Simulation summary

Within RPBE-D3//r²SCAN+rVV10, Cl2 on the hydroxylated (001) facet of monoclinic-phase HfO2 bearing 7.6 bridging OH nm⁻² (molecularly adsorbed at 0.95 per nm²) (remark: not checked against measurements) is found to have an adsorption energy, defined as E(adsorbate/surface) − E(surface) − E(free adsorbate) of -0.40 eV.
Within r²SCAN+rVV10, W(NtBu)2(NMe2)2 adsorbed on amorphous Al2O3 with 7.2 F per nm² (molecularly adsorbed at 0.45 per nm²) (remark: not checked against measurements; one small patch, and a learned potential made the glass; the surface is metastable, as it has a lower form) is found to have an adsorption energy, defined as E(adsorbate/surface) − E(surface) − E(free adsorbate) of -2.33 eV.